- (11-20)-oriented RuMo surface [P-6m2], t_film = 6.8 Å: r²SCAN average nearest-neighbour interatomic distance 2.582 Å, film thickness (nucleus to nucleus) 5.294 Å, shortest interatomic distance 2.548 Å
- (0001)-oriented ilmenite-type magnesium metasilicate surface, t_film = 9.1 Å: HSE06@PBE electron affinity (EA) 0.89 eV